Simulation summary

At the PBEsol level, Ba<sub>2</sub>Sr<sub>2</sub>Se<sub>3</sub>Te in Pmmm, No. 47 shows a hole conductivity effective mass (directional harmonic mean) of 0.383 m₀.

At the HSE06+D3 level, Ge2H8N2 in P21/c (at 2 GPa) (remark: doubtful: two programs disagree under rVV10) shows a hole conductivity effective mass (directional harmonic mean) of 2.402 m₀.

At the r2SCAN level, Ga<sub>2</sub>AlB<sub>2</sub>P<sub>5</sub> in R3m, No. 160 (uniaxial strain ε = -1% along [0001]) shows a hole conductivity effective mass (directional harmonic mean) of 0.312 m₀, a ΔE vs. the undeformed cell of 1.324 meV atom⁻¹ and a uniaxial stress (tension positive) of -2.486 GPa.

At the TM level, Mg3Ga3Si2SbO14 in P321 shows a hole conductivity effective mass (directional harmonic mean) of 3.207 m₀.

At the r2SCAN level, 2H-ScCuO<sub>2</sub> (+1.5% strain along the [0001] axis, no transverse cell relaxation) (remark: doubtful) shows a hole conductivity effective mass (directional harmonic mean) of 1.919 m₀.

According to r2SCAN, KBrI<sub>6</sub> in C2/m, No. 12 has a hole conductivity effective mass (directional harmonic mean) of 1.727 m₀.

At the r2SCAN+D3(BJ) level, rutile TiO2 in P42/mnm shows a hole conductivity effective mass (directional harmonic mean) of 2.466 m₀. In experiments on TiO2 (anatase, I41/amd), the hole mass is 0.8 m_e (298 K).

According to SCAN, SrCaO<sub>4</sub> in C2/m, No. 12 (remark: doubtful) has a hole conductivity effective mass (directional harmonic mean) of 1.439 m₀.